- CuAu I, (110) facet, 6.0 Å film: PBEsol surface energy 1.43 J/m²
- NiAl2 [P-3m1, trigonal], (11-20) facet, 7.0 Å film: PBE surface energy 1.41 J/m²
- HZO [P21/c, monoclinic], (010) facet, 9.8 Å film: r2SCAN (remark: doubtful: it includes the strain energy of another functional's geometry) surface energy 1.40 J/m²
- CdSnTe2 [R-3m], (11-20) surface, 8.9 Å film: WC (remark: doubtful: it includes the strain energy of another functional's geometry) surface energy 0.32 J/m²
- PtZrSi2 [Pmn21, orthorhombic], (100) facet, 6.1 Å film: PBEsol surface energy 1.44 J/m²
- D022-Ga3Ti [I4/mmm, tetragonal], (100) facet, 3.8 Å film: PBEsol surface energy 1.64 J/m²
- PbMg5 [P-62m, hexagonal], (10-10) facet, 14.5 Å film: PBEsol surface energy 0.81 J/m²
- lithium tetrabromoaluminate [Cmmm, orthorhombic], (100) facet, 16.8 Å film: PBEsol surface energy 0.44 J/m²